Compound & Case & Theory & Remark & Result \\
\hline
amorphous In-Zn oxide (In:Zn = 1:1) & H atom (of a hydroxyl; nearest O at 1.017 and 1.50 Å; its O has Zn at 1.96 Å (which has 4 O), Zn at 2.03 Å (5 O), Zn at 2.07 Å (5 O)) at interstitial H (charge +1; as a hydroxyl; nearest metals Zn at 2.2 Å, Zn at 2.4 Å, Zn at 2.5 Å, In at 2.6 Å and In at 2.7 Å) & r2SCAN & such values missed their lab check, which had only other elements; a learned potential made the glass; includes a lasting rearrangement of the glass & ²H quadrupolar coupling constant (C_Q) 0.150 MHz; asymmetry parameter η of the electric field gradient tensor 0.05 \\
Si(100)-(2×1), with one OH and one H on each dimer, and every OH on the same side of the row versus methylated amorphous SiO2 (a model of SiOCH), with 2.8 Si-CH3 and 1.4 OH per nm² & initial uptake of bis(ethylcyclopentadienyl)ruthenium after the inhibitor (dimethylamino)trimethylsilane (100 Pa; a layer with a one-molecule gap in each cell wherever it stays, which leaves SiOCH with none), precursor at 10 Pa & transition-state theory on rev-vdW-DF2//r²SCAN+rVV10 (no better than guessing on published processes) & this method missed its lab check on sticking probabilities; first steps on ideal surfaces, not a film's selectivity; one patch of a glass that a learned potential made; the limits are for a further step that takes 1 s or no time; the slab may have a lower form; this approach missed its lab check on selectivity; uptake on SiOCH may be too high & lower limit of log10 of the uptake rate on hydroxylated Si over that on SiOCH (150 °C) -20.0; upper limit of log10 of the uptake rate on hydroxylated Si over that on SiOCH (150 °C) -17.1 \\
the gas-phase ion-pair formation e⁻ + CF3CH2CHF2 → CHF2CH2CF2⁺ + F⁻ + e⁻ & parent molecule: 1,1,1,3,3-pentafluoropropane & B2GP-PLYP-D3(BJ)//ωB97X-D3(BJ) & not checked against measurements & 0 K thermochemical threshold energy 9.94 eV \\
the reaction SiClN(CH3)2* → SiN(CH3)2* + Cl* on Ni/Si-terminated NiSi(111) & - & harmonic transition-state theory on RPBE//rev-vdW-DF2 & - & log10 of the reverse rate coefficient in s⁻¹ per surface site at 300 °C, for unit coverages of the reacting species 2.9 \\
N$_2$/Mo(321) adsorption system & - & rev-vdW-DF2 & this method missed its lab check on binding energies & harmonic Gibbs free energy of adsorption at 10 Pa and 200 °C -0.70 eV; harmonic Gibbs free energy of adsorption at 10 Pa and 300 °C -0.45 eV; harmonic Gibbs free energy of adsorption at 10 Pa and 400 °C -0.20 eV \\
NaCl-type MgO with 8 Ca substituted for Mg per 16 formula units & single SQS, zero stress, space group P1, pseudocubic axes with a ≤ b ≤ c & LDA & not checked against measurements & cell length a 4.464 Å; b-axis length 4.466 Å; length of lattice vector c 4.466 Å; V$_{cell}$/Z 22.26 Å^3; greatest deviation of any interaxial angle from 90° 0.2 ° \\
unsupported 6-cation-layer slab model of the (11$\bar{2}$0) surface of α-Ga$_2$O$_3$ (corundum, R$\bar{3}$c) & orientation given for a 5.0 × 5.0 × 13.4 Å bulk cell, each surface carrying 4 adsorbed H$_2$O per 39 Å² & r²SCAN+rVV10 & not checked against measurements; some molecules are loosely bound and turn easily; sensitive to the arrangement of H & average nearest-neighbour bond length in cation plane 1 starting from the higher-vacuum-level face 1.971 Å; average nearest-neighbour bond length in cation plane 2 starting from the higher-vacuum-level face 1.983 Å; average nearest-neighbour bond length in cation plane 3 starting from the higher-vacuum-level face 1.983 Å; average nearest-neighbour bond length in cation plane 4 starting from the higher-vacuum-level face 1.983 Å; average nearest-neighbour bond length in cation plane 5 starting from the higher-vacuum-level face 1.983 Å; average nearest-neighbour bond length in cation plane 6 starting from the higher-vacuum-level face 1.971 Å \\
H2 adsorbed on α-quartz SiO2(0001) with 9.7 geminal silanols per nm² & coverage 0.70 per nm², intact & ωB97M-V//r²SCAN+rVV10 & the same calculation in r2SCAN+rVV10 missed its lab check & adsorption energy (negative if bound) -0.08 eV \\